LDA (VWN) gives AlPbGeH [P3m1] (uniaxially strained by +3% along [0001], zero transverse strain) an electronic DOS in a window of about ±0.2 eV centered on the Fermi energy of 0.128 states/eV per atom.
PET-OMat-S (machine-learned potential) gives HfNiGe2Si2 [C2] a formation enthalpy of -0.08 eV atom⁻¹.
GGA-PBEsol predicts that SnGeSi2O8 [P2/m] has an electron band mass of 0.28 mₑ.
SevenNet-l3i5 (machine-learned potential) gives the vanadium cobalt palladium silicide VCo2PdSi2 [P21/m] an arithmetic mean of the Voigt and Reuss shear moduli of 59.50 GPa, a modulus of elasticity (Hill average) of 161.6 GPa, a ν (Hill average) of 0.358, a longitudinal sound velocity v_l (polycrystalline) of 6.039 km s⁻¹, a transverse elastic wave velocity in the polycrystal of 2.838 km s⁻¹ and a Debye temperature from elastic wave velocities of 410.7 K.
DFT-LDA predicts that HfVO4 [P21] (remark: doubtful) has an electronic DOS in a window of about ±0.4 eV centered on the Fermi energy of 0.420 states/eV per atom, a spin polarisation in the vicinity of the Fermi level of 90.09 % and a largest atomic spin magnetic moment of 0.923 μB.
r2SCAN meta-GGA gives AuTe2I [Pmma] (-2.4% (001) biaxial strain) a longest I bond length in the first coordination shell of 3.996 Å and an out-of-plane strain normal to (001) of 2.438 %.
PET-OMat-S (machine-learned potential) gives RuCoPtSi6 [P3m1] a cell volume per atom of 14.8 Å³/atom.
HSE06 hybrid DFT predicts that Sn3Si4Ge7 [R3m] (+1% biaxial strain in the (0001) plane) has a theoretical band gap of 0.00 eV.